strained cells' levels (r2SCAN, without spin-orbit coupling) run on trigonal Cd₃STe₂ in P3m1, no. 156 finished: CBM deformation potential E_def = 3.3 eV
strained cells' levels (r2SCAN, without spin-orbit coupling) run on cubic Se₄Tl₃V in I4̄3m, no. 217 finished: CBM deformation potential E_def = 0.4 eV